Computed values

amorphous SiO2 with 4.1 OH per nm², band of the Si-O stretch of OH bonded to Si (mixed with the motion of the slab's own bonds; the higher in wavenumber of 2 such; one mode per cell) at the reacting site before the step O-H* + SiMe3Cl → O-SiMe2Cl* + CH4, 1.5 nm² cell / DFT-PBEsol (remark: not checked against measurements; one small patch, and a learned potential made the glass) / infrared intensity (per cell, field normal to the surface) 52 km/mol
otherwise H-passivated Si(001)-(2×1) surface, band of the antisymmetric Si-H stretch of SiH3 bonded to Si (4 modes per cell) at the reacting site after the step Si2H6(g) → SiH3* + SiH3* (at the two atoms of one dimer (bare Si and bare Si)), lateral cell size 2.4 nm² / rev-vdW-DF2 (remark: not checked against measurements; the product may have lower forms) / infrared intensity (per cell, field normal to the surface) 10 km/mol